Simulation summary

Q: What does HSE06 give for the (111) L12 Rh3Ti surface (11.0 Å slab)?
A: The average DOS within approximately ±0.2 eV of the Fermi level is 0.629 states/eV per atom.

Task: estimate the HSE06 result for the (11-20) NbNiP2 surface [P63/mmc] (8.4 Å slab).
Answer: average DOS within approximately ±0.2 eV of the Fermi level 0.281 states/eV per atom

Task: estimate the HSE06 result for the (11-20) Nb4B2SnAs surface [P-6m2] (8.3 Å slab).
Answer: average DOS within approximately ±0.2 eV of the Fermi level 0.419 states/eV per atom

Task: estimate the r²SCAN result for Pt3Co2 [I4/mmm].
Answer: average DOS within approximately ±0.2 eV of the Fermi level 0.742 states/eV per atom, spin polarization around the Fermi energy -57.92 % and maximum spin magnetic moment on a single atom 2.171 μ_B

Task: estimate the HSE06 result for MoTiC [R3m].
Answer: average DOS within approximately ±0.2 eV of the Fermi level 0.494 states/eV per atom and mean Fermi velocity ⟨vF⟩ 3.047 10⁵ m/s

Q: What does HSE12s give for the (111) Ag2Pd6B surface [Fm-3m] (13.9 Å slab)?
A: The average DOS within approximately ±0.2 eV of the Fermi level is 0.196 states/eV per atom.

Q: What does r²SCAN give for ZrNiBi [F-43m]?
A: The average DOS within approximately ±0.2 eV of the Fermi level is 0.612 states/eV per atom and the mean Fermi velocity ⟨vF⟩ is 4.684 10⁵ m/s.

Task: estimate the r2SCAN+SOC result for the (100) surface of ScHfSn [P4/nmm] (12.5 Å film).
Answer: average DOS within approximately ±0.2 eV of the Fermi level 0.878 states/eV per atom